formula; case; method; remark; length of the newly formed Ge-N bond in the product [Å]
H-terminated AlN(0001) apart from the reaction site; "reaction GeH4(g) + NH2* → NH(GeH3)* + H2(g) (exchange with a surface group; the two bonds swap partners) at a surface Al atom, H adatoms at 0.75 per surface atom, one of them on an adjacent Al, 1.00 nm² cell"; r2SCAN+rVV10; the surface rearranged as it relaxed; 1.92